{"compound": "Br-loss channel forming AsO2⁻ in DEA to gaseous AsO2Br", "method": "B2GP-PLYP-D3(BJ)//ωB97X-D3(BJ)", "remark": "not checked against measurements", "0 K thermochemical threshold energy [eV]": -1.44}
{"compound": "tetragonal MoSi2", "space_group": "No. 139", "system": "isolated 1.81 nm thick (110) slab, slab of 8 atomic layers, ordered H adlayer (5.6 atoms/nm²) on the top surface, 300 K, transport along [1-1-1]", "method": "r²SCAN", "remark": "not checked against measurements", "ballistic conductance divided by width (Gb/W) [G₀/nm]": 5.27, "Sharvin conductance per unit cross section GSh/A [×10¹⁵ S/m²]": 0.225, "conductance per unit cross section relative to bulk in the ballistic limit": 1.67, "bulk-normalized conductivity (CRTA, same τ as bulk)": 1.24, "G_bal/G_bal,clean along the same crystal direction": 0.824}
{"compound": "gaseous HfEt(NMe2)", "system": "name: (dimethylamido)(ethyl)hafnium", "method": "r2SCAN-D4//ωB97X-D3(BJ)", "remark": "not checked against measurements; more diffuse functions might bind the anion more", "VDE of the anion [eV]": 0.35}
{"compound": "unsupported (111) nanosheet comprising 5 cationic layers of orthorhombic Pca21-Hf0.5Zr0.5O2", "system": "polar along c, Hf and Zr ordered in alternate layers, after adsorption of 3 NH3 on each face of the 45 Å² cell", "method": "r2SCAN+rVV10", "remark": "not checked against measurements; sensitive to the arrangement of H; the k-mesh can miss a band edge", "ionization potential (IP) on the positive-polarization side [eV]": 3.06, "IE of the P⁻ face [eV]": 4.40}